{"compound": "perovskite SrTiO₃ supercell of 8 formula units with 1 Ti replaced by Mg and 1 O removed", "system": "lowest-energy ordering sampled, stress-free Pm structure, pseudocubic axes labeled so that a ≤ b ≤ c", "method": "LDA", "remark": "not checked against measurements", "lattice parameter a [angstrom]": 3.845, "lattice constant b [angstrom]": 3.854, "cell length c [angstrom]": 3.874, "volume per formula unit [Å3]": 57.41, "average cation–anion–cation bond angle between linked octahedra [°]": 170.6}
{"compound": "polar orthorhombic (Pca21) ZrO2 with Ca on 3.12% of the cation sites and compensating vacancies on 1.56% of the O sites", "system": "(001) film at -3% biaxial strain, one quasi-random Zr31CaO63 cell", "method": "LDA", "remark": "not checked against measurements", "lattice parameter a [angstrom]": 5.058, "b [angstrom]": 4.869, "c-axis length [angstrom]": 5.165}
{"compound": "OH-terminated amorphous SiO₂ (4.1 OH nm⁻²)", "system": "reaction [C5H13O2Si]* + Ru(chd)(CO)3 → [C5H13O2Si]Ru(chd)(CO)2* + CO (Ru(chd)(CO)3 = tricarbonyl(1,3-cyclohexadiene)ruthenium) at a full inhibitor layer of trimethoxy(propyl)silane (bound by Si(nPr)(OMe)3 + H* → SiC5H13O2* + CH4O; 2.8 per nm²), cell footprint 1.45 nm², gas pressure set to 10 Pa", "method": "transition-state theory on HSE06-D3(BJ)//r2SCAN+rVV10", "remark": "not checked against measurements; one patch of a glass that a learned potential made; the slab has a lower form; with estimated vibrations", "Arrhenius desorption energy E_des of the gaseous product, T = 250 °C [eV]": 0.09, "lg(k_des/s⁻¹) for gaseous product desorption, T = 250 °C": 11.2}
{"compound": "free-standing (111) slab of polar orthorhombic (Pca21) ZrO₂ with 10 cation layers", "system": "c as the polar axis, unpassivated", "method": "r2SCAN+rVV10", "remark": "not checked against measurements", "average M–O_2c bond length on the negative polar face [angstrom]": 2.00, "mean atoms-in-molecules (AIM) charge per O atom bonded to 2 cations at the negative (P−) polar face [e]": -1.25, "average M–O_3c bond length on the negative polar face [angstrom]": 2.15, "mean atoms-in-molecules (AIM) charge per O atom bonded to 3 cations at the negative (P−) polar face [e]": -1.34, "average M–O_4c bond length on the negative polar face [angstrom]": 2.21, "mean atoms-in-molecules (AIM) charge per O atom bonded to 4 cations at the negative (P−) polar face [e]": -1.34}